DFT results

[RPBE at r2SCAN's lattice] monoclinic HfO2 (P21/c), Si on Hf's site next to Ti on Hf's site, charge -1, C1 symmetry, local vibrational mode: the 2nd highest of 3, mainly a stretch of O-Si (remark: its lab check passed, but had no case like this): ν_harm = 852 1/cm
[r2SCAN+rVV10] amorphous InGaZnO4 with 6.9 OH per nm², band of the bend of OH bonded to Ga and In (the higher in wavenumber of 2 such; one mode per cell) at the reacting site before the step O-H* + Si(OEt)4 → O-Si(OEt)3* + EtOH, 1.2 nm² cell (remark: such values missed their lab check in r2SCAN+rVV10; one small patch, and a learned potential made the glass): ν̃_harm = 947 1/cm, harmonic vibrational frequency upon H-to-D isotopic substitution = 714 1/cm
[PBEsol] (101)-oriented alpha-cristobalite SiO2 with 4.9 Q3 Si-OH surface sites per nm², band of the antisymmetric deformation of CH3 bonded to N (the higher in wavenumber of 2 such; one mode per cell) at the reacting site before the step O-Hf(NEtMe)(OH)2* + H2O → O-Hf(OH)3* + HNEtMe (earlier: Hf(NEtMe)4 binds at O-H and loses NEtMe as HNEtMe, then H2O replaces the grafted group's NEtMe with OH, releasing HNEtMe (twice)), 1.6 nm² supercell (remark: such values missed their lab check in r2SCAN+rVV10): ν̃_harm = 1438 1/cm
[rev-vdW-DF2] hydroxylated α-Al2O3(0001) (15.3 bridging OH/nm²), band of the O-H stretch of weakly hydrogen-bonded OH bonded to two Al (the higher in wavenumber of 2 such; one mode per cell) at the reacting site before the step O-SiMe3* + TiCl4 → O-TiCl3* + SiMe3Cl (earlier: SiMe3(NMe2) binds at O-H and loses NMe2 as HNMe2), 1.4 nm² supercell (remark: such values missed their lab check in r2SCAN+rVV10): ν̃_harm = 3753 1/cm
[r2SCAN+rVV10] Si0.5Ge0.5(001)-2×1 (clean), band of the antisymmetric Si-H stretch of SiH2 bonded to two Si (one mode per cell) at the reacting site after the step Si2H6(g) → Si2H5* + H* (at the two atoms of one dimer (bare Si and bare Si)), 2.5 nm² supercell (remark: the product may have lower forms): ν̃_harm = 2191 1/cm, anharmonic frequency (Morse estimate) = 2113 1/cm, harmonic vibrational frequency upon H-to-D isotopic substitution = 1579 1/cm
[HSE06 at r2SCAN's lattice] GaN, (V(N)–P(N)) defect complex, charge -1, Cs symmetry, local vibrational mode: the highest of 3, mainly a stretch of Ga-P, in a phonon gap (remark: its lab check passed, but had no case like this): ν_harm = 453 1/cm
[r2SCAN+rVV10] Si(110) covered with hydrogen except at the reacting site, band of the symmetric B-H stretch of BH2 bonded to Ge (one mode per cell) at the reacting site after the step BH3(g) → BH2* + H* (at two bonded surface atoms (bare Ge and bare Ge)), 1.3 nm² supercell (remark: the product may have lower forms): ν̃_harm = 2574 1/cm, anharmonic frequency (Morse estimate) = 2475 1/cm, harmonic vibrational frequency upon H-to-D isotopic substitution = 1861 1/cm
[HSE06] diamond-cubic Ge (Fd-3m), As on Ge's site next to Si on Ge's site, at the measured lattice, charge +1, C3v symmetry, local vibrational mode: the 2nd highest of 2, mainly a stretch of As-Si: harmonic mode frequency ω (64-site supercell, Brillouin zone sampled at one point) = 361 1/cm
[r2SCAN+rVV10] bare Mo(110), band of the in-plane vibration of H bonded to three Mo (mixed with the up-and-down vibration of H bonded to three Mo; the 2nd highest in wavenumber of 3 such; one mode per cell) at the reacting site before the step SiH2* → SiH* + H* (earlier: SiH4 dissociates at its bond to H, then the fragment gives H to the face), 1.1 nm² cell (remark: such values missed their lab check in r2SCAN+rVV10): ν̃_harm = 852 1/cm, harmonic vibrational frequency upon H-to-D isotopic substitution = 603 1/cm
[rev-vdW-DF2] β-Si3N4(0001) with NH2 and NH coverages of 6.0 and 6.0 nm⁻², band of the antisymmetric N-H stretch of weakly hydrogen-bonded NH2 bonded to Si (7 modes per cell) at the reacting site before the step N-H* + HfI4 → N-HfI3* + HI, 1.5 nm² supercell (remark: such values missed their lab check in r2SCAN+rVV10): intensity-weighted band centre (harmonic) = 3491 1/cm